Computed values

[r²SCAN] orthorhombic Au3NiY2 (Pmm2, #25) (remark: elastically unstable): 11 component of the elastic stiffness tensor in Voigt notation = 106 GPa, 12 component of the elastic stiffness tensor in Voigt notation = 73.8 GPa, 13 component of the elastic stiffness tensor in Voigt notation = 57.8 GPa, 22 component of the elastic stiffness tensor in Voigt notation = 125 GPa, 23 component of the elastic stiffness tensor in Voigt notation = 127 GPa, 33 component of the elastic stiffness tensor in Voigt notation = 158 GPa
[r²SCAN] rhombohedral Zn2Co7Sc3 (R-3m, #166): net spin moment = 0.75 Bohr magnetons per atom
[r²SCAN+rVV10] hexagonal Co2Pr2I (P63/mmc, #194): Co spin moment magnitude (with SOC, without 4f moments) = 1.70 Bohr magnetons, total spin moment without the 4f contribution (with SOC) = 2.56 μB per formula unit
[r²SCAN] tetragonal GaTh2 (I4/mcm, #140): lightness in the CIE L*a*b* color space = 87, CIELAB a* = 0.00, b* = -2, chroma C* = 2